At the DFT-r2SCAN level, Si solute atom at the Σ3 (111) symmetric tilt grain boundary about [1-10] in fcc Rh (substituting for Rh 2.2 Å from the boundary plane, one solute atom per 0.75 nm²) (remark: this method missed its lab check) shows a dopant or impurity segregation energy, bulk Rh substitutional site as zero (negative if trapped) of -0.07 eV.